Simulation summary

Formula & Space group & System & Functional & Remark & Result \\
\hline
AlMe3 adsorbed on bare monoclinic HfO2(001) & - & molecular adsorption, coverage 0.95 nm⁻² & ωB97M-V//r2SCAN+rVV10 & not checked against measurements; the surface is metastable, as it has a lower form; at best metastable, as a reacted form is lower in r2SCAN+rVV10 & adsorption energy with respect to half a free trimethylaluminium dimer -1.95 eV \\
gas-phase reaction Sb(OEt)3 → Sb(OEt)2 + OEt & - & - & a collision-limit estimate on ωB97M-V//PBE0-D3(BJ) & not checked against measurements & log10 of an upper bound on the high-pressure rate constant in s⁻¹ at 200 °C -15.0; log10 of an upper bound on the high-pressure rate constant in s⁻¹ at 300 °C -8.9; log10 of an upper bound on the high-pressure rate constant in s⁻¹ at 400 °C -4.6 \\
clean (110) facet of W & - & reaction MoOCl4 → MoOCl3* + Cl* at a full inhibitor layer of (dimethylamino)trimethylsilane (bound by SiMe3(NMe2) → SiC5H14N* + ½ H2; 2.0 per nm²), lateral cell area: 1.48 nm² & rev-vdW-DF2//r2SCAN+rVV10 & not checked against measurements; other bonds change too; the inhibitors move aside, over an unknown barrier & reaction energy with the products still adsorbed, referenced to the separated reactants -4.17 eV \\
Ir(acac)3 adsorbed on Ir(111) precovered with 1.9 acac per nm² & - & 1.61 nm² cell, acac: acetylacetonate & optB88-vdW//rev-vdW-DF2 & the same calculation in rev-vdW-DF2 missed its lab check on clean surfaces; it binds differently on the clean surface & change in adsorbate binding energy from the clean surface (positive = weakened, negative = strengthened) 0.78 eV \\
vapor-phase SiF2 insertion into a bond of GeCl4 producing GeCl3SiClF2 & - & - & PBE0-D3(BJ)//ωB97X-D3(BJ) & the same calculation in ωB97M-V missed its lab check on activation energies & activation enthalpy at 298 K relative to the separated reactants on the singlet surface 32.1 kJ mol⁻¹ \\
am-Al2O3 with 7.2 F per nm² of surface & - & reaction Al(NMe2)2* + F* + HNMe2(g) → Al(NMe2)3* + HF(g) at a top Al atom (originally bonded to 2 O and 2 F), lateral cell area of 1.11 nm² & r2SCAN+rVV10 & not checked against measurements; a state may be metastable; one patch of a glass that a learned potential made; the surface is metastable, as it has a lower form & ΔE of ligand uptake 1.10 eV \\
the gas-phase reaction P(OH) → P + OH & - & - & CCSD(T)//PBE0-D3(BJ) & not checked against measurements & bond dissociation enthalpy (BDE) at 298 K 351.0 kJ mol⁻¹ \\
rhodium & Fm-3m, #225 & O_i at the 1/2⟨110⟩ 60° dislocation, b = 1/2⟨110⟩, line direction ⟨110⟩, slip plane (111), defect spacing of 8.0 Å along the line & r2SCAN on PBEsol geometries & this method missed its lab check in other metals & dislocation binding energy Eb (Eb > 0 means attraction) 1.34 eV \\
substitutional F at the O site in an amorphous HfO2 stack between TiN(111) electrodes with 5.2 extra O/nm² & - & interface 1, 1.9 Å from the electrode's outermost plane, site bonded to 1 Hf and 3 Ti, 8.6×10¹³ /cm² & PBEsol & one site in one model; the defect moves or rebonds away from this site; includes a wider rearrangement of the stack; not checked against measurements & E_form (EF = electrode Fermi level, μ referenced to molecular F2 and O2) -0.96 eV \\
gaseous TaCl5(C2H4) & - & - & PBE0-D3(BJ) & - & minimum Ta-Cl distance from the central atom to a ligand 2.245 Å; longest center-to-ligand Ta-Cl distance 2.313 Å; r(Ta-C) between the central atom and the ligand 2.941 Å; intrinsic atomic orbital partial charge on the central tantalum 1.30 e; atoms-in-molecules (AIM) charge of the central Ta atom 2.62 e \\
aluminum nitride & - & aluminum–nitrogen divacancy (V_Al–V_N), q = -1, S = 1/2, approximate Cs symmetry & HSE06 & - & N↑ − N↓ summed over all Al atoms 0.73 electrons; N↑ − N↓ summed over all N atoms 0.27 electrons \\
loss of one H atom from adsorbed CH3CH(CH3)CH3 to the surface, forming CH3CH(CH2)CH3* and H*, on Al-terminated Al3Ti(110) & - & - & harmonic transition-state theory on RPBE//rev-vdW-DF2 & the reactant is unbound in this method, so this means little & 200 °C forward rate constant, log10(k/s⁻¹) -6.3; 300 °C forward rate constant, log10(k/s⁻¹) -3.1; 400 °C forward rate constant, log10(k/s⁻¹) -0.8 \\